formula  case  method  remark  result
CH3C(O)2CHC(CH2)O* → CH3C(O)2CHC(CH)O* + H* on Mo(110)  -  rev-vdW-DF2  not checked against measurements  reaction energy (each species adsorbed separately) -0.25 eV
amorphous SiO2 with 4.1 OH per nm²  reaction O-H* + Ru(EtCp)2 → O-Ru(EtCp)* + EtCpH (Ru(EtCp)2 = bis(ethylcyclopentadienyl)ruthenium) at a full inhibitor layer of pivalic acid (bound by tBuCOOH + OH* → C5H9O2* + H2O; 2.8 per nm²), less one molecule per cell,, 1.45 nm² cell  optB88-vdW//r2SCAN+rVV10  not checked against measurements; one patch of a glass that a learned potential made; the slab has a lower form  reaction energy (from the separated reactants to the adsorbed products) 0.01 eV
reaction dmbd* + O* → CH3C(CH)C(CH2)CH3* + OH* on Ru(10-15)  dmbd: 2,3-dimethylbutadiene  rev-vdW-DF2  not checked against measurements  reaction energy (each species adsorbed separately) 0.56 eV
CH3CH2CH2C* → CH3CH2CHC* + H* on Rh(211)  -  optB88-vdW//rev-vdW-DF2  not checked against measurements  reaction energy (each species adsorbed separately) -0.11 eV